## low-k organosilicate glass (SiCOH) with a 1:1 CH3:Si ratio (Si22C22O33H66 supercell), reaction Si-CH3 + HCl → Si-Cl + CH4 of one molecule with one Si-CH3 bond, at one 1.85 Å bond picked for a low product, with the attacked Si bonded to 2 O and 2 C, and the leaving C to 3 H and 1 Si at angles of 110°, 111° and 112° to the bond
transition-state theory on r2SCAN+rVV10 results
remark: not checked against measurements; the glass is a bond-switching model; no tunnelling or back reaction
pre-exponential factor including the ZPE term at 900 °C (log10 of the value in s⁻¹): 12.3

## phosphosilicate glass (P/Si molar ratio 0.125, simulated as Si32P4O74), reaction Si-O + H2O → Si-OH + H-O of one molecule with one Si-O bond, at one 1.62 Å bond picked as typical, with the attacked Si bonded to 4 O, and the leaving O to 2 Si at an angle of 137° to the bond
transition-state theory on r2SCAN+rVV10 results
remark: not checked against measurements; the glass is a bond-switching model; no tunnelling or back reaction
pre-exponential factor including the ZPE term at 25 °C (log10 of the value in s⁻¹): 14.3
common logarithm of the rate constant in s⁻¹ at T = 400 °C, given a molecule neighboring the bond: -0.6
pre-exponential factor including the ZPE term at 400 °C (log10 of the value in s⁻¹): 13.2
common logarithm of the rate constant in s⁻¹ at T = 900 °C, given a molecule neighboring the bond: 4.9
pre-exponential factor including the ZPE term at 900 °C (log10 of the value in s⁻¹): 12.8

## borophosphosilicate glass (Si28B6P4O75, B:P:Si = 3:2:14), reaction B-O + NH3 → B-NH2 + H-O of one molecule with one B-O bond, at one 1.36 Å bond picked as typical, with the attacked B bonded to 3 O, and the leaving O to 1 B and 1 Si at an angle of 127° to the bond
transition-state theory on r2SCAN+rVV10 results
remark: not checked against measurements; the glass is a bond-switching model; no tunnelling or back reaction
pre-exponential factor including the ZPE term at 25 °C (log10 of the value in s⁻¹): 15.5
common logarithm of the rate constant in s⁻¹ at T = 400 °C, given a molecule neighboring the bond: 0.9
log₁₀ k_eff (effective rate per bond in s⁻¹, equilibrium with 1 bar gas, 400 °C): -2.3
pre-exponential factor including the ZPE term at 400 °C (log10 of the value in s⁻¹): 14.1
common logarithm of the rate constant in s⁻¹ at T = 900 °C, given a molecule neighboring the bond: 6.2
log₁₀ k_eff (effective rate per bond in s⁻¹, equilibrium with 1 bar gas, 900 °C): 1.0

## amorphous Si2N2O, reaction Si-N + HBr → Si-Br + H-N of one molecule with one Si-N bond, at one 1.87 Å bond picked for a low product, with the attacked Si bonded to 1 O and 3 N, and the leaving N to 3 Si at angles of 89° and 153° to the bond
transition-state theory on r2SCAN+rVV10 results
remark: not checked against measurements; a learned potential made the glass; no tunnelling or back reaction
pre-exponential factor including the ZPE term at 900 °C (log10 of the value in s⁻¹): 13.1

## non-crystalline SiC hydrogenated to 42 at.% H (cell formula Si40C44H60), reaction Si-C + H2O → Si-OH + H-C of one molecule with one Si-C bond, at one 1.88 Å bond picked as typical, with the attacked Si bonded to 4 C, and the leaving C to 2 H and 2 Si at angles of 107°, 108° and 111° to the bond
transition-state theory on r2SCAN+rVV10 results
remark: not checked against measurements; the glass is a bond-switching model; no tunnelling or back reaction
pre-exponential factor including the ZPE term at 25 °C (log10 of the value in s⁻¹): 13.0
common logarithm of the rate constant in s⁻¹ at T = 400 °C, given a molecule neighboring the bond: -10.1
log₁₀ k_eff (effective rate per bond in s⁻¹, equilibrium with 1 bar gas, 400 °C): -13.4
pre-exponential factor including the ZPE term at 400 °C (log10 of the value in s⁻¹): 11.9
common logarithm of the rate constant in s⁻¹ at T = 900 °C, given a molecule neighboring the bond: -1.1
log₁₀ k_eff (effective rate per bond in s⁻¹, equilibrium with 1 bar gas, 900 °C): -5.3

## a-SiN:H with 20 at.% H (Si44N62H26 model), reaction Si-N + CH3OH → Si-OCH3 + H-N of one molecule with one Si-N bond, at one 1.76 Å bond picked as typical, with the attacked Si bonded to 4 N, and the leaving N to 1 H and 2 Si at angles of 103° and 121° to the bond
transition-state theory on r2SCAN+rVV10 results
remark: not checked against measurements; the glass is a bond-switching model; other bonds change too; includes the molecule's move from another atom, where it may react more easily; the attacked bond doesn't fully break; no tunnelling or back reaction
pre-exponential factor including the ZPE term at 25 °C (log10 of the value in s⁻¹): 13.4
common logarithm of the rate constant in s⁻¹ at T = 400 °C, given a molecule neighboring the bond: -0.1
pre-exponential factor including the ZPE term at 400 °C (log10 of the value in s⁻¹): 12.9
common logarithm of the rate constant in s⁻¹ at T = 900 °C, given a molecule neighboring the bond: 5.3
pre-exponential factor including the ZPE term at 900 °C (log10 of the value in s⁻¹): 12.7

## amorphous hydrogenated silicon carbonitride (a-SiCN:H) containing 39 at.% hydrogen (Si36N22C28H54 model), reaction Si-CH3 + HBr → Si-Br + CH4 of one molecule with one Si-CH3 bond, at one 1.86 Å bond picked as typical, with the attacked Si bonded to 2 N and 2 C, and the leaving C to 3 H and 1 Si at angles of 110°, 110° and 113° to the bond
transition-state theory on r2SCAN+rVV10 results
remark: not checked against measurements; the glass is a bond-switching model; the highest of 2 saddles; no tunnelling or back reaction
pre-exponential factor including the ZPE term at 25 °C (log10 of the value in s⁻¹): 12.9
common logarithm of the rate constant in s⁻¹ at T = 400 °C, given a molecule neighboring the bond: 4.4
log₁₀ k_eff (effective rate per bond in s⁻¹, equilibrium with 1 bar gas, 400 °C): -2.0
pre-exponential factor including the ZPE term at 400 °C (log10 of the value in s⁻¹): 12.7
common logarithm of the rate constant in s⁻¹ at T = 900 °C, given a molecule neighboring the bond: 7.9
log₁₀ k_eff (effective rate per bond in s⁻¹, equilibrium with 1 bar gas, 900 °C): 1.3

## organosilicate glass (SiCOH) with CH2 as a quarter of its bridges (modelled as Si32C16O48H32), reaction Si-C + NH3 → Si-NH2 + H-C of one molecule with one Si-C bond, at one 1.85 Å bond picked as typical, with the attacked Si bonded to 2 O and 2 C, and the leaving C to 2 H and 2 Si at angles of 110°, 110° and 111° to the bond
transition-state theory on r2SCAN+rVV10 results
remark: not checked against measurements; the glass is a bond-switching model; no tunnelling or back reaction
pre-exponential factor including the ZPE term at 25 °C (log10 of the value in s⁻¹): 12.1
common logarithm of the rate constant in s⁻¹ at T = 400 °C, given a molecule neighboring the bond: -8.8
log₁₀ k_eff (effective rate per bond in s⁻¹, equilibrium with 1 bar gas, 400 °C): -11.0
pre-exponential factor including the ZPE term at 400 °C (log10 of the value in s⁻¹): 11.0
common logarithm of the rate constant in s⁻¹ at T = 900 °C, given a molecule neighboring the bond: -0.7
log₁₀ k_eff (effective rate per bond in s⁻¹, equilibrium with 1 bar gas, 900 °C): -4.1